Compound & System & Functional & Remark & Nickel 2p3/2 electron binding energy below the Fermi level after calibration against a single experimental peak [eV] \\
\hline
bare NiSi (010) substrate (Pnma axes, b < a, c) & surface Ni atom (bonded to 4 Si, and to Ga of the adsorbate; 0.1 Å above the adsorbate-free surface's top heavy atom) beside reacted GaEt3 (split into C2H5Ga (on Ni) and 2 × C2H5 (on Si)), coverage 0.89 × 10¹⁴ cm⁻² & r2SCAN ΔSCF on r2SCAN+rVV10 geometries & its lab check passed, but had no case like this; the thin slab distorts; the surface is metastable, as it has a lower form; its calibration, in a metal, may not carry over; other products may be lower & 853.32 \\